- BaCa2Pt9 (R-3m, #166): r²SCAN electronic DOS at the Fermi energy 0.46 per eV per atom
- Y3IrCu2Al3 (P-62m): r²SCAN electronic DOS at the Fermi energy 0.91 per eV per atom
- copper monosulfide (F-43m, #216): r²SCAN electronic DOS at the Fermi energy 0.82 per eV per atom
- Sr4FeSnO8 (P4/mmm, #123): r2SCAN+U electronic DOS at the Fermi energy 0.042 per eV per atom
- Y4RhSb (P2_1/m, #11): r²SCAN electronic DOS at the Fermi energy 0.80 per eV per atom
- LaRh2Bi (R-3m, #166): r²SCAN electronic DOS at the Fermi energy 0.70 per eV per atom
- Pd3In2Ga2 (Immm, #71): r²SCAN electronic DOS at the Fermi energy 0.31 per eV per atom
- ZrCrSi (P4/nmm): r²SCAN electronic DOS at the Fermi energy 0.38 per eV per atom
- AuSi (C2/m, #12): r²SCAN electronic DOS at the Fermi energy 0.079 per eV per atom
- Pa8HfS17 (C2/m, #12): r²SCAN electronic DOS at the Fermi energy 0.54 per eV per atom
- Sc2IrPt3Si4 (P-4m2, #115): r²SCAN electronic DOS at the Fermi energy 0.38 per eV per atom
- La4Rh3Pd (Pmm2, #25): r²SCAN electronic DOS at the Fermi energy 0.40 per eV per atom
- Hf2MoRu5B2 (P4/mbm, #127): r²SCAN electronic DOS at the Fermi energy 0.22 per eV per atom
- Sr3TaAs4 (Pnma, #62): r2SCAN+rVV10 electronic DOS at the Fermi energy 0.10 per eV per atom
- Ca2Au4InGa3 (P-4m2): r²SCAN electronic DOS at the Fermi energy 0.40 per eV per atom
- BaAu2Al3 (Cmcm, #63): r²SCAN electronic DOS at the Fermi energy 0.21 per eV per atom
- Y4IrTe (Pnma, #62): r²SCAN electronic DOS at the Fermi energy 0.68 per eV per atom
- Pd2ZrGa (Fm-3m, #225): r²SCAN electronic DOS at the Fermi energy 0.65 per eV per atom
- Pd4ZnIn3 (P4/mmm): r²SCAN electronic DOS at the Fermi energy 0.33 per eV per atom
- YPdP (P6_3/mmc, #194): r²SCAN electronic DOS at the Fermi energy 0.27 per eV per atom
- MnPd3Cu4 (I4/mmm): r²SCAN electronic DOS at the Fermi energy 0.42 per eV per atom
- PaCuGe (P-6m2, #187): r²SCAN electronic DOS at the Fermi energy 0.37 per eV per atom
- ScCoSn (Cmcm): r²SCAN electronic DOS at the Fermi energy 0.58 per eV per atom
- MoCoSi (P2_1/m, #11): r²SCAN electronic DOS at the Fermi energy 0.56 per eV per atom